trigonal ordered In₀.₅Al₀.₅MoO₄ in P3̄m1, trigonal ((0001)-plane biaxial strain: +1%) was studied in r²SCAN, where its E_strain equals 1.785 meV/atom and its direction-averaged in-plane stress σip (positive for tension) equals 1.760 GPa.

Within optB88-vdW, rutile MgF2 in P42/mnm (+1.5% shear strain between [001] and [110]) is found to have an E_strain of 0.448 meV/atom and a shear stress of 0.811 GPa.

Within GGA-PBEsol, orthorhombic ordered In₀.₂Al₀.₈Sb₀.₂As₀.₈ in Imm2, orthorhombic ((001)-plane biaxial strain: +1.5%) is found to have an E_strain of 3.177 meV/atom and a direction-averaged in-plane stress σip (positive for tension) of 1.334 GPa.

Within PET-MAD-S 1.6+D3(BJ) (machine-learned potential), 2H-CrS2 in P63/mmc (+5.4% shear strain between [11-20] and [0001]) is found to have an E_strain of 1.624 meV/atom and a shear stress of 0.477 GPa.

Within GGA-PBEsol, rhombohedral In₅Ga₂P₅As₂ in R3m, rhombohedral ((0001)-plane biaxial strain: +0.75%) is found to have an E_strain of 1.178 meV/atom and a direction-averaged in-plane stress σip (positive for tension) of 1.011 GPa.

Within MACE-MPA-0 (machine-learned potential), tetragonal Hf₄TaW₃Si₄ in I4̄2m, tetragonal (biaxially strained by -2.25% in the (001) plane, cell otherwise fixed) is found to have an E_strain of 26.05 meV/atom and a direction-averaged in-plane stress σip (positive for tension) of -11.13 GPa.

tetragonal TiAu₄ in I4/m, tetragonal ((110)-plane biaxial strain: +1.6%) was studied in PET-OMAD-S (machine-learned potential), where its E_strain equals 4.733 meV/atom and its direction-averaged in-plane stress σip (positive for tension) equals 2.882 GPa.

monoclinic GeBiTe₂Se in C2, monoclinic (biaxially strained by +1% in the (001) plane, cell otherwise fixed) was studied in PET-OMat-S+D3(BJ) (machine-learned potential), where its E_strain equals 1.471 meV/atom and its direction-averaged in-plane stress σip (positive for tension) equals 0.712 GPa.